Computed values

- RaAg2GeS4 [I222, #23]: HSE06 hybrid DFT calculated band-gap energy 1.77 eV
- Sn4O7 [P2/m, #10]: HSE06 hybrid DFT calculated band-gap energy 1.00 eV
- MoBO3 [R-3c]: r²SCANh calculated band-gap energy 2.88 eV
- RuW2Te4 [P-1]: HSE06 hybrid DFT calculated band-gap energy 0.41 eV